crystal & symmetry & functional & remark & formation energy referenced to the Imm2 phases of SrPbHf2O6 and SrPbHf2S6 [meV per atom] \\
\hline
Hf2PbSrS4O2 & Imm2 & DFT (LDA) & doubtful: it includes the strain energy of another functional's geometry & 10.23 \\